crystal & symmetry & case & theory & remark & result \\
\hline
bare monoclinic ZrO$_2$(001) in a rearranged form & - & recoil ejection of O from the surface, primary knock-on atom O, 1.62 Å deeper than the outermost atom, 3 O–Zr bonds to the slab, directed along the normal toward vacuum, 1.07 nm² cell, 0 K & r2SCAN & - & mean O–Zr anchoring bond length, pre-kick 2.13 angstrom; Bader charge on the kicked O atom before the kick -1.33 e; average QTAIM charge of the Zr atoms directly bonded to it before the impulse 2.60 e \\
ZrSiO4 & I41/amd & F on O's site next to a vacancy of Zr, charge -1, atom: Si with 3 O at 1.60 to 1.61 Å and 1 F at 1.62 Å, 1.6 Å from the defect & PBEsol ΔSCF on r2SCAN geometries & such values missed their lab check; the frozen core may make Si's shifts 10 to 20% too large & change in silicon 2p binding energy from its perfect-crystal value 0.45 eV \\
rutile germanium dioxide & - & F$_{\mathrm{O}}$-V$_{\mathrm{O}}$ complex, charge 0, spin 1/2, about C2v symmetry, nucleus: O with 3 Ge at 1.88 to 1.89 Å, 4.37 Å from the atom with the most spin, mean of 4 alike & HSE06 & - & smallest-magnitude principal value of the ¹⁷O hyperfine tensor -6.90 MHz; ¹⁷O principal hyperfine coupling constant (middle by magnitude) -6.94 MHz; ¹⁷O A-tensor eigenvalue of largest magnitude -9.38 MHz; A$_{iso}$^core(¹⁷O) 0.46 MHz \\
pristine Al(111) & - & C atom (in CH3Al; bonded to 3 H and Al) of the adsorbed product of the step AlMe2* → AlMe* + Me* (earlier: AlMe3 monomer dissociates at its bond to Me), coverage 0.91 × 10¹⁴ cm⁻² & PBEsol ΔSCF on r2SCAN+rVV10 geometries & not checked against measurements; the product may have lower forms & ΔBE(C 1s) vs. C bonded to 3 H and Al in AlMe3(g) (adsorbate-free surface work function added) -1.63 eV \\
NiSi2 & Fm-3m & F migration by the interstitial mechanism, under 1 bar of F2, as if the solution stayed dilute and no compound formed & PBEsol + harmonic transition-state theory on rescaled r2SCAN geometries and vibrations & not checked against measurements; beyond the dilute limit, so only a formal value & log10 permeability in atoms/(m·s) at 100 °C 10.4; log10 permeability in atoms/(m·s) at 400 °C 14.0; log10 permeability in atoms/(m·s) at 800 °C 15.8 \\
amorphous ternary oxide containing gallium and zinc in a mole ratio of 2 to 1 & - & Ga atom (bonded to 4 O; 3.67 Å from the defect) at interstitial H (charge -1; as H on metal; nearest metals Ga at 1.6 Å, Ga at 2.7 Å, Zn at 2.8 Å, Zn at 3.0 Å and Ga at 3.0 Å) & r2SCAN & such values missed their lab check; a learned potential made the glass; usually not the lowest form at this charge; includes a lasting rearrangement of the glass & ⁷¹Ga C_Q -15.6 MHz; electric field gradient asymmetry parameter 0.67 \\
hafnium oxide (HfO$_2$) & - & primary Hf recoil, m-phase (baddeleyite), a < b < c, β = 99°, 7 oxygen neighbours, supercell of 192 atoms at 0 K, launched along [-1 0.71 -0.52], 22° from pointing at a bonded neighbour, closest approach of the path line 0.8 Å to the O atom 4.9 Å ahead, single 32.6 eV recoil event & r2SCAN molecular dynamics & - & potential energy increase ΔU with respect to the ideal lattice after 8.68 fs 3.14 eV; potential energy increase ΔU with respect to the ideal lattice after 12.51 fs 5.98 eV; potential energy increase ΔU with respect to the ideal lattice after 18.47 fs 8.69 eV; potential energy increase ΔU with respect to the ideal lattice after 28.38 fs 14.24 eV; potential energy increase ΔU with respect to the ideal lattice after 41.76 fs 16.89 eV; potential energy increase ΔU with respect to the ideal lattice after 62.6 fs 17.93 eV \\
bare (0001)-oriented slab of hexagonal La$_2$O$_3$ & - & O atom (bonded to H and C, and to La of the surface) of intact adsorbed acetic acid, coverage 0.83 × 10¹⁴ cm⁻² & PBEsol ΔSCF on r2SCAN+rVV10 geometries & its lab check passed, but had no case like this; the substrate's O line converged slowly; at best metastable, as a reacted form is lower; a little less sure, as it converged slowly & binding energy offset of the oxygen 1s photoemission peak from the substrate's own peak 3.56 eV \\
free-standing single-layer hexagonal BN & - & one impact of a neutral 25 eV Ar atom, incident along the normal, on a line that passes 0.08 Å from N at the top and 1.38 Å from B at the top, slab at 0 K, at the moment of the greatest force on the projectile & RPBE on r2SCAN geometries & not checked against measurements; one trajectory, not a mean & P.E. w.r.t. the resting slab and a non-interacting projectile 10.37 eV \\
4H-SiC(0001):H, one H atom per outermost Si & - & reaction Si-H* + InMe3 → Si-InMe2* + CH4 (ligand exchange on a hydrogen-ended surface), computational cell spanning 0.98 nm^2 & r2SCAN+rVV10 & on the hexagonally stacked one of this polytype's two terraces & E$_{HOMO}$ − E$_{vac}$ of the slab before the reaction step -6.13 eV; E$_{LUMO}$ − E$_{vac}$ of the slab before reaction -3.29 eV; Δμ$_⊥$ per cell (TS minus unreacted surface, positive toward vacuum) 0.28 e Å \\
cubic Y2O3 & Ia-3 & N on O's site next to a vacancy of O, in the lowest form on its migration path & r2SCAN & a rival form or path lies close; not checked against measurements & lowest principal elastic dipole moment at charge -1 and E$_F$ = E$_v$ (positive sign: defect expands the lattice) 3.1 eV; middle principal elastic dipole moment at charge -1, Fermi level at VBM (sign convention: positive expands the crystal) 4.5 eV; highest principal component of the elastic dipole tensor, P$_{max}$ (charge state -1, Fermi level at the valence band maximum, positive for expansion of the host) 7.3 eV \\
gaseous Ta(NtBu)H2 & - & name: (tert-butylimido)dihydridotantalum & G0W0@ωB97X-D3(BJ)//ωB97X-D3(BJ) & not checked against measurements & E$_B$ of occupied level 1 (numbered from the HOMO, degenerate levels grouped) 7.4 eV; E$_B$ of occupied level 2 (numbered from the HOMO, degenerate levels grouped) 9.5 eV; E$_B$ of occupied level 3 (numbered from the HOMO, degenerate levels grouped) 9.6 eV; E$_B$ of occupied level 4 (numbered from the HOMO, degenerate levels grouped) 10.6 eV; E$_B$ of occupied level 5 (numbered from the HOMO, degenerate levels grouped) 11.6 eV; E$_B$ of occupied level 6 (numbered from the HOMO, degenerate levels grouped) 12.2 eV \\